First-principles data

Task: estimate the GGA-PBEsol result for CuBiHfS$_4$ (Imma).
Answer: atomic volume 21.4 Å³ per atom

Q: What does r²SCAN give for AlSiCN (P3m1) (+1.5% biaxial strain in the (11-20) plane)?
A: The strain energy per atom is 7.039 meV/atom and the average in-plane stress (tensile positive) is 7.335 GPa.